DFT results

Compound & System & Method & Remark & Electron affinity measured from the bulk E$_{C}$ to the mean of the two surface vacuum levels [eV] \\
\hline
a free-standing (001) film of 4 cation layers cut from non-polar orthorhombic (Pbcn) Hf0.5Zr0.5O2 & indexed on a 5.0 × 5.7 × 5.2 Å cell, Hf and Zr in alternate planes, bare & one-shot HSE06 on r²SCAN+rVV10 orbitals and geometries & not checked against measurements; the k-mesh can miss a band edge & 1.96 \\
isolated slab with 6 metal-atom layers built from bulk P21/c ZrO$_{2}$ in the (110) orientation & before adsorption & one-shot HSE06 on r²SCAN+rVV10 orbitals and geometries & not checked against measurements; the k-mesh can miss a band edge & 1.48 \\
a free-standing (010) film of 6 cation layers cut from antipolar orthorhombic (Pbca) HfO2 & indexed on a 10.0 × 5.2 × 5.0 Å cell, at -3% biaxial strain, bare & r²SCAN+rVV10 & not checked against measurements; the k-mesh can miss a band edge & 3.40 \\